Computed values

Cu3PS4 (space group No. 31), Se substitutional on S (Se_S) (site 1 of 3), 1 in 16 by PBEsol -> substitution energy 0.50 eV
TaPd (space group No. 129), Ga substitutional on Pd (Ga_Pd), 1 in 16 by SCAN+rVV10 (remark: doubtful: it includes the strain energy of another functional's geometry) -> substitution energy 0.56 eV